1. CuAu-ordered GaSb0.5As0.5 (space group P-4m2): PBEsol Γ-point frequency of the computational cell's topmost phonon branch 240.2 1/cm, E_mix (ref. GaAs and GaSb, both F-43m) 31.09 meV per atom
2. LiInTe2 (space group I4/mcm): PET-MAD-S 1.6 (machine-learned potential) Γ-point frequency of the computational cell's topmost phonon branch 191.6 1/cm
3. AlGaB10N10As2 (space group P1): GFN1-xTB (tight binding) Γ-point frequency of the computational cell's topmost phonon branch 1328 1/cm
4. HfGeW2O10 (space group Pmm2): PET-OMat-S (machine-learned potential) Γ-point frequency of the computational cell's topmost phonon branch 935.2 1/cm
5. ordered Cs4NBr0.5Cl0.5 (space group F-43m): MACE-MPA-0 (machine-learned potential) Γ-point frequency of the computational cell's topmost phonon branch 278.4 1/cm
6. Hf3P2S3 (space group P-62m): PET-OMAD-S (machine-learned potential) Γ-point frequency of the computational cell's topmost phonon branch 407.9 1/cm
7. Sc6AlIn3N10 (space group Amm2): PET-OMat-S (machine-learned potential) Γ-point frequency of the computational cell's topmost phonon branch 640.2 1/cm, E_mix (ref. Sc3In2N5 and Sc3Al2N5, both I4/mmm) 11.55 meV per atom
8. ordered LiBr0.5Cl0.5 (space group P4/mmm): RPBE+D3 Γ-point frequency of the computational cell's topmost phonon branch 241.6 1/cm, E_mix (ref. LiCl and LiBr, both Fm-3m) 14.21 meV per atom
9. ordered Sc0.5In0.5N (space group P4/mmm): PBEsol Γ-point frequency of the computational cell's topmost phonon branch 512.6 1/cm
10. SnPbPt2S3Se5, sheet: PBE Γ-point frequency of the computational cell's topmost phonon branch 305.7 1/cm, mixing enthalpy ΔH_mix with respect to Sn2Pt2S3Se5 and Pb2Pt2S3Se5 in the same 2D structure 2.223 meV per atom
11. Zn2SO (space group P-4m2): LDA Γ-point frequency of the computational cell's topmost phonon branch 457.2 1/cm
12. ordered In0.75Ga0.25P0.5As0.5 (space group Fmm2): PBE Γ-point frequency of the computational cell's topmost phonon branch 308.9 1/cm, E_mix (ref. In2PAs and Ga2PAs, both P-4m2) 9.063 meV per atom